Crystal; System; Method; Remark; Energy relative to adsorbed N [eV]
subsurface interstitial N under the Si-terminated C54-TiSi2(111) surface; axes a < b < c, the most weakly bound atom of an adsorbed layer of 4.4 N atoms/nm² (3 per cell), with the others left on the surface, most stable site up to 2.15 Å deep; RPBE on rescaled rev-vdW-DF2 geometries; "the same calculation in rev-vdW-DF2 missed its lab check on pure metals; the clean surface is partly reconstructed"; 1.11
N at a subsurface interstitial site of Ir(111); the most weakly bound atom of an adsorbed layer of 10.3 N atoms/nm² (6 per cell), with the others left on the surface, most stable site up to 2.15 Å deep; BEEF-vdW on rescaled rev-vdW-DF2 geometries; "the same calculation in rev-vdW-DF2 missed its lab check on pure metals; reference state: metastable, as a structure with two adatoms bonded lies lower"; 0.82
N at a subsurface interstitial site of Mo(110); the most weakly bound atom of an adsorbed layer of 10.7 N atoms/nm² (6 per cell), with the others left on the surface, most stable site up to 2.15 Å deep; r²SCAN+rVV10 on rescaled rev-vdW-DF2 geometries; the same calculation in rev-vdW-DF2 missed its lab check on pure metals; -0.28